Simulation summary

AlTi4Si2N8 (P63mc); r2SCAN meta-GGA; contrast of the reflectance between polarisations at 555 nm: 1 points
Li2Ca5Sc4O10 (R-3m); r2SCAN meta-GGA; contrast of the reflectance between polarisations at 555 nm: 12 points
Ge2AsO6 (P4_2/mnm); r2SCAN meta-GGA; contrast of the reflectance between polarisations at 555 nm: 10 points
Mg5Hf9N14 (C2/m); r2SCAN meta-GGA; contrast of the reflectance between polarisations at 555 nm: 3 points